Simulation summary

compound  system  method  remark  result
hydroxylated α-cristobalite SiO$_{2}$(101) (single silanols, 4.9 OH/nm²)  reaction Zr-O-H* + LaCp3 → Zr-O-La(C5H5)2* + CpH (next cycle's ligand exchange; following O-H* + ZrCl4 → O-ZrCl3* + HCl and then O-ZrCl3* + H2O → O-ZrCl2(OH)* + HCl and then O-ZrCl2(OH)* + H2O → O-ZrCl(OH)2* + HCl and then O-ZrCl(OH)2* + H2O → O-Zr(OH)3* + HCl; the grafted Zr is bonded to one O and one OH of the surface), 1.63 nm² cell  RPBE//r2SCAN+rVV10  not checked against measurements  adsorption energy before reaction (negative if bound) 0.21 eV; reaction energy (from the separated reactants to the separated products) 0.18 eV; reaction energy (from the separated reactants to the separated products, at the best site found) -0.37 eV; reaction energy (from the separated reactants to the adsorbed products, before desorption) 0.03 eV; desorption energy of the gaseous product 0.15 eV
Ge(100)-(2×1), with one H on each dimer atom  etch step (*Ge)2Ge(OH)2 + HF(g) → (*Ge)GeF(OH)2 + *GeH (HF breaking the Ge-Ge back bond; once the site has reacted with 1 H2O), 1.28 nm² cell  rev-vdW-DF2//r2SCAN+rVV10  not checked against measurements  adsorption energy before reaction (negative if bound) -0.55 eV; reaction energy (from the separated reactants to the product) -0.05 eV